rhombohedral AlGaGd2O6 (space group #146) / GGA-PBEsol / density: 7.126 g/cm³ / mean distance to the nearest neighbour: 2.001 Å / lattice constant a: 5.313 Å / lattice constant c: 14.51 Å / mean distance from the Gd site to its 6 nearest neighbours: 2.314 Å